Simulation summary

Task: estimate the PBEsol result for GaPt$_{12}$Mn$_{3}$ [Im$\bar{3}$m].
Answer: phonon-limited resistivity at 300 K along the best direction 12.42 μΩ cm, mean spin polarisation of a current that phonons alone scatter 45 %, size of the mean spin polarisation of a current that phonons alone scatter 45 % and largest spin polarisation along any direction of a current that phonons alone scatter 45 %

Q: What does r2SCAN+rVV10 give for GeSe$_{2}$ [P$\bar{3}$m1]?
A: The net magnetic moment is 0.00 μB per atom.

Task: estimate the r2SCAN+U result for CeCdV2O8 [No. 119].
Answer: formation energy -2.60 eV per atom

Q: What does r2SCAN give for a (102)-oriented surface of In$_{5}$TlS$_{6}$ [P2$_{1}$/m]?
A: The surface energy is 0.29 J/m².

Task: estimate the DD-RSH-CAM with spin-orbit coupling result for GaLaOSe$_{2}$ [Pca2$_{1}$].
Answer: calculated band gap 2.85 eV

Task: estimate the r2SCAN result for a (130)-oriented surface of ZnBa$_{2}$Sb$_{2}$ [Ibam].
Answer: surface energy 0.45 J/m²

Q: What does r2SCAN+U give for VGa$_{2}$O$_{4}$ [Imma]?
A: The bulk modulus is 200 GPa.

Q: What does r2SCAN+DMFT at 600 K with a fixed double counting, paramagnetic, from the conductivity under 0.5 eV give for TiFe7 [Im-3m]?
A: The plasma energy of the conductivity under 0.5 eV by DMFT is 5.01 eV.

Task: estimate the r2SCAN result for Ho$_{2}$O$_{3}$ [C2/m].
Answer: density 9.36 g/cm³ and energy above competing phases 31 meV/atom
When Ho2O3 (Ia-3) is measured, the density is 8.41 g/cm³.

Task: estimate the r2SCAN result for VBa$_{2}$N$_{3}$ [Cmce].
Answer: net magnetic moment 0.00 μB per atom

Q: What does r2SCAN give for CdSnGeSbP [P1]?
A: The electron-phonon coupling λ with 0.1 holes per atom in r2SCAN is 0.42, the logarithmic mean energy of the phonons that couple with 0.1 holes per atom in r2SCAN is 7.9 meV, the superconducting temperature by anisotropic theory with 0.1 holes per atom in r2SCAN is 0.4 K and the superconducting temperature with 0.1 holes per atom in r2SCAN is 0.4 K.

Task: estimate the r2SCAN result for NiSb$_{2}$O$_{4}$ [P4$_{2}$/mbc] (remark: without LO-TO splitting).
Answer: highest zone-center phonon frequency 737 cm⁻¹